First-principles data

1. InGaZnO4 (amorphous, quench rate = 3 K/ps), O atom (bonded to 1 In, 2 Ga and 1 Zn; 3.35 Å from the defect) at interstitial H (charge +1; as a hydroxyl; nearest metals Ga at 2.3 Å, In at 2.5 Å, In at 2.8 Å, In at 3.1 Å and Zn at 3.2 Å): LAK on r2SCAN geometries (remark: such values missed their lab check; a learned potential made the glass; the sign means little, as η is near 1) ¹⁷O quadrupole coupling constant (C_Q) -1.78 MHz